Calculated properties

When MnFeSe2I in I-42d is calculated with r²SCAN+rVV10, the largest atomic magnetic moment is 4.21 Bohr magnetons, the magnetic polarization J is 0.00 T and the FM stabilisation energy against the most favourable competing order is -315 meV per magnetic atom.